First-principles data

r²SCAN+rVV10 predicts that an unsupported (0001) slab of corundum-type α-Al2O3 (space group R-3c) containing 8 cation layers (planes indexed using lattice constants 4.8, 4.8, 13.0 Å, after adsorption of 2 H2O on each face of the 20 Å² cell) (remark: not checked against measurements) has a surface stress along the 4.75 Å cell edge (tensile positive) of -3.38 N/m, a surface stress f⊥ (perpendicular to the 4.75 Å cell edge, positive for tension) of -1.62 N/m and an absolute shear surface stress along the 4.75 Å lattice vector of 0.48 N/m.